First-principles data

addition of one C6H4N3⁻ ligand to [Cu(H2O)4]⁺ in water to form neutral [Cu(C6H4N3)(H2O)] with loss of 3 H2O, ligand, in any protonation state: benzotriazole; ωB97M-V/SMD//B3LYP-D4 with no outer waters (remark: this method missed its lab check; the method's mean absolute error on like measurements is 8.1 log units); log₁₀ K_bind (25 °C) 11.8; standard reaction free energy ΔG° at 25 °C -67.5 kJ mol⁻¹